Simulation summary

| crystal | symmetry | system | method | remark | result | experiment |
|---|---|---|---|---|---|---|
| Ga1 La3 O6 | Cmc21 | (1 0 0) surface | band alignment in G0W0 (on r2SCAN's bands) | - | G0W0 ionization potential 3.84 eV; G0W0 electron affinity -2.31 eV | - |
| 24R-SiC | - | (11-20) surface | band alignment in G0W0 (on r2SCAN's bands) | - | G0W0 ionization potential 7.07 eV; G0W0 electron affinity of the most stable surface 4.10 eV | SiC (6H, P63mc): electron affinity = 3.8 eV; SiC (cubic, F-43m): ionisation energy = 7 eV (photoemission threshold) |
| scheelite-type CaMoO4 | - | (0 0 1) surface | band alignment in G0W0 (on r2SCAN's bands) | - | G0W0 ionization potential 8.86 eV; G0W0 electron affinity 3.19 eV; G₀W₀ band-edge margin for HER at pH 7 0.84 eV; G0W0 driving force for oxygen evolution at pH 7 3.60 eV; G₀W₀ minimum band-edge margin for overall water splitting at neutral pH on the lowest-energy surface 0.84 eV | - |
| Li1 Nb1 O2 | P63/mmc | (11-20) surface, atoms: as cut | band alignment in G0W0 (on r2SCAN's bands) | - | G0W0 ionization potential 3.98 eV; G0W0 electron affinity 1.52 eV | - |
| ordered SiTe0.25Se0.75 | Pmn21 | (0 0 1) surface | band alignment in G0W0 (on r2SCAN's bands) | - | G0W0 ionization potential 4.75 eV; G0W0 electron affinity of the most stable surface 4.49 eV | - |
| B2 O6 Pb3 | P-1 | (1 0 1) surface | band alignment in G0W0 (on r2SCAN's bands) | a learned potential puts a cut that couldn't be used 0.06 J/m² lower | G0W0 ionization potential 6.28 eV; G0W0 electron affinity of the most stable surface 2.41 eV | - |
| HfGeO4 | I41/a | (001) surface | band alignment in G0W0 (on r2SCAN's bands) | - | G0W0 ionization potential 9.38 eV; G0W0 electron affinity 2.47 eV | - |
| Sn2 Te5 | C2/m | (1 0 0) surface | band alignment in G0W0 (on r2SCAN's bands) | - | G0W0 ionization potential 5.04 eV; G0W0 electron affinity of the most stable surface 4.57 eV | - |